beta-Ga2O3 (C2/m), Be on Ga's site next to In on Ga's site, charge 0, spin 1/2, on the Ga site with 4 O at a mean 1.84 Å and the Ga site with 6 O at a mean 2.00 Å, about C1 symmetry
functional: hybrid DFT (HSE06)
net spin on all the Be atoms: -0.01 electrons
net spin on all the Ga atoms: -0.01 electrons
net spin on all the In atoms: 0.00 electrons
net spin on all the O atoms: 1.02 electrons